Simulation summary

Task: estimate the GGA-PBEsol result for adsorbed atomic O on the (110) surface of RuAl [Pm-3m] (unreconstructed, with the step along [1-11], on the vicinal (5 4 -1) surface with terraces 10.9 Å wide, one O per 10.3 Å of step, with O at the step, bonded to 1 Al of the terrace, 1 Ru of the terrace and 1 Ru of the step's edge) (remark: not checked against measurements; on a coarse k-mesh; may be a saddle).
Answer: E − E(most stable step site) 0.26 eV